Calculated properties

## MgHgI4 [P-4m2], -0.75% equibiaxial strain in (001)
PBE+D3(BJ) results
theoretical bandgap: 1.77 eV

## HfTi2Ta3N6 [Pmm2], -0.75% uniaxial strain along [001]
PW91 results
mean density of states in a window of roughly ±0.4 eV centred on E_F: 0.416 states/eV per atom

## W6Ag [Fmmm], +0.8% biaxial strain in the (100) plane
r2SCAN+rVV10 results
mean density of states in a window of roughly ±0.2 eV centred on E_F: 0.487 states/eV per atom

## AuGaO2 [P63/mmc]
PBE results
ΔE_f: -1.16 eV/atom

## PZT 50/50 (Pb2ZrTiO6) [P4/mmm], at 10 GPa
PBE results
unit-cell parameter a: 5.648 Å
unit-cell parameter c: 4.031 Å
theoretical density: 8.388 g cm⁻³
mean nearest-neighbour distance: 2.135 Å
smallest first-neighbour distance of titanium: 1.931 Å
largest Ti–ligand distance in the first coordination shell: 2.016 Å

## WMoN2 [P3m1], at 6 GPa
LDA+SOC results
theoretical bandgap: 0.00 eV

## In6Se5S, sheet, +1% biaxial strain in its plane
MS2 results
electron band mass: 0.20 mₑ

## WRe [Cmmm], -1% equibiaxial strain in (100)
SevenNet-l3i5 (machine-learned potential) results
strain-induced change in total energy: 1.879 meV per atom
avg. in-plane stress (+ = tension): -1.880 GPa

## AlInGa2S6 [R3]
PBEsol results
harmonic mean of the directional hole effective masses: 0.606 mₑ

## PbSiGe2 [P-4m2], on the lattice of SnSiGe2
LDA results
mean density of states in a window of roughly ±0.2 eV centred on E_F: 0.084 states/eV per atom

## HZO (HfZrO4) [R-3m], at 3 GPa
r²SCAN results
volume: 10.7 A^3/atom

## Ga2CO [P3m1], -0.5% uniaxial strain along [11-20]
PBEsol results
theoretical bandgap: 0.00 eV